Calculated properties

## 4H-SiC, -1% biaxial strain in the (10-10) plane
GFN1-xTB (tight binding) results
mean electron effective mass: 0.54 electron masses
expt.: unstrained SiC (4H, P63mc): electron mass = 0.36 m_e (conductivity)

## Cs2PbGeO4 (C2)
DFT (r2SCAN) results
mean electron effective mass: 1.21 electron masses

## 15R-ZnS, +3.38% shear strain between [1-100] and [0001]
BLYP results
mean electron effective mass: 0.16 electron masses
expt.: unstrained ZnS (hexagonal (C6v)): electron mass = 0.28 m_e (single crystal)

## SrAl2ZrO6 (I-42m), on the lattice of BaAl2ZrO6
DFT (PBEsol) results
mean electron effective mass: 1.40 electron masses